Computed values

compound  symmetry  case  theory  remark  result
Si(100)-(2×1) with every dimer capped by one OH and one H, the OH groups aligned on one side of the row  -  C atom (in a molecule with no bond to the surface; bonded to 3 H and C) of intact adsorbed HexSH, areal coverage of 0.85 per square nanometer  r2SCAN+rVV10  the surface is metastable, as it has a lower form  carbon–hydrogen bond length 1.09 Å; bonded C–C distance 1.52 Å; height above the topmost non-hydrogen atom of the adsorbate-free surface 2.7 Å
the aqueous cleavage of the Si-H bond of Si(SiH3)3-H (a cluster model of silicon) by OH⁻  -  2 further explicit waters, etchant at 1 mol/L, associative path  PBE0-D3(BJ)/SMD//B3LYP-D4  this method missed its lab check  Gibbs free energy of association of the separated reactants into the reactant complex at 25 °C 31.8 kJ mol⁻¹; ΔG of TS1 for Si-O bond formation at 25 °C with respect to the separate reactants 44.7 kJ mol⁻¹; G(first intermediate, adduct) − G(separated reactants) at 25 °C 24.5 kJ mol⁻¹; G(TS2) − G(separated reactants) for the Si–H bond-breaking step at 25 °C 62.1 kJ mol⁻¹; ΔG of the second intermediate vs. separated reactants (bond broken, new group bound to the center, 25 °C) 47.7 kJ mol⁻¹; relative free energy of the product complex (PC) at 25 °C, with the sum of the isolated reactants set to zero -44.0 kJ mol⁻¹
quartz-type GeO₂  -  Ir-on-Ge substitution  DD-RSH-CAM  this charge state isn't settled  nearest-neighbour Ir–O distance, charge state +3 1.62 Å; off-center distance of the Ir dopant, charge state +3 0.20 Å; nearest-neighbour Ir–O distance, charge state +2 1.66 Å; off-center distance of the Ir dopant, charge state +2 0.28 Å; nearest-neighbour Ir–O distance, charge state +1 1.76 Å; off-center distance of the Ir dopant, charge state +1 0.29 Å
protonolysis reaction Ta(CH₃)₃Cl₂(g) + CH₃CH₂OH(g) → Ta(CH₃CH₂O)(CH₃)₃Cl(g) + HCl(g)  -  -  transition-state theory with Eckart tunneling on PBE0-D3(BJ)//ωB97X-D3(BJ)  the same calculation in ωB97M-V missed its lab check on rates  log10 k at 100 °C (high-pressure limit, k in cm³ molecule⁻¹ s⁻¹) -17.4; log10 k at 200 °C (high-pressure limit, k in cm³ molecule⁻¹ s⁻¹) -16.9; log10 k at 300 °C (high-pressure limit, k in cm³ molecule⁻¹ s⁻¹) -16.5; log10 k at 400 °C (high-pressure limit, k in cm³ molecule⁻¹ s⁻¹) -16.2
ZnS (wurtzite), Cd content 33.3% of cation sites  -  cell and ions relaxed to zero stress, single Zn₃₂Cd₁₆S₄₈ SQS cell  r2SCAN+rVV10  -  volume per cation 42.20 Å3; c/a 1.637; mean internal coordinate u 0.3747
AbA AbA-stacked bilayer of MoSSe (Se-Mo-S from the bottom) over MoSSe (S-Mo-Se from the bottom)  -  ε_biaxial = +2%, registry given bottom first, anions in caps  r2SCAN+rVV10  not checked against measurements  relative energy with respect to AbA BcB stacking 69.54 meV per unit cell; interlayer distance between facing atomic planes 3.886 Å
Cu  Fm-3m  ordered alloy with P on 1 of 16 Cu sites, neutral Cu15P cell of symmetry Im-3m, in tension along [110], other stresses relaxed  r2SCAN  -  interatomic distance of the most elongated Cu-P neighbor pair at 0% strain in tension 2.533 Å; interatomic distance of the most elongated Cu-P neighbor pair at 1% strain in tension 2.565 Å; interatomic distance of the most elongated Cu-P neighbor pair at 2.5% strain in tension 2.616 Å; interatomic distance of the most elongated Cu-P neighbor pair at 5% strain in tension 2.701 Å; interatomic distance of the most elongated Cu-P neighbor pair at 6.2% strain in tension 2.742 Å; interatomic distance of the most elongated Cu-P neighbor pair at 7.5% strain in tension 2.783 Å
WC  P-6m2  interstitial He, most stable site, He next to 3 W and 6 C  r2SCAN  rough, from a coarse k-mesh  relaxation volume ΔV_rel 4.3 Å3
hydroxylated monoclinic HfO₂ (1̄11) facet with 2.3 terminal OH and 2.3 μ-OH groups per nm²  -  Cl atom (bonded to P, and to Hf of the surface; one of 2 alike) of intact adsorbed PCl3, areal coverage of 0.76 per square nanometer  r2SCAN on r2SCAN+rVV10 geometries  at best metastable, as a reacted form is lower  ground-state QTAIM charge of Cl -0.50 e; Bader charge on Cl in the core-hole state, including the charge of the hole 0.09 e; extra electrons in the adsorbate's Bader volumes with the core hole relative to the ground state (overestimate of charge transfer) 0.17; initial-state ΔBE(Cl 2p3/2) range across like atoms (max − min) 0.07 eV
isolated Co atom adsorbed on 1L-WSe₂ at +3% biaxial strain  -  -  transition-state theory on PBEsol with r2SCAN+rVV10's prefactor  the same calculation in r2SCAN+rVV10 missed its lab check on barriers; the adatom is metastable, as it's lower once it enters or rearranges the surface  single-path hopping rate in the most favorable direction at 25 °C 0.0022 s⁻¹; single-path hopping rate in the most favorable direction at 100 °C 3.5 s⁻¹; single-path hopping rate in the most favorable direction at 250 °C 16000 s⁻¹; single-path hopping rate in the most favorable direction at 400 °C 1.7e+06 s⁻¹
the reaction cyclo[C(CH2O)CHCHCHCH]* → cyclo[C(CHO)CHCHCHCH]* + H* on Rh(100)  -  -  RPBE//rev-vdW-DF2  -  transition-state energy relative to the adsorbed reactant 0.75 eV
OH-terminated β-Ga₂O₃(010) with 5.8 terminal and 5.8 bridging hydroxyls per nm²  -  surface Ga atom (bonded to 5 O, and to O of the adsorbate; 1.8 Å below the adsorbate-free surface's top heavy atom) beside the adsorbed product of the step O-GaEt2* + N2O → O-GaEt(OEt)* + N2 (earlier: GaEt3 binds at O-H and loses Et as C2H6), areal coverage of 0.73 per square nanometer  PBEsol ΔSCF on r2SCAN+rVV10 geometries  its lab check passed, but had no case like this; the product may have lower forms  Ga 2p3/2 binding energy shift relative to the substrate peak -0.14 eV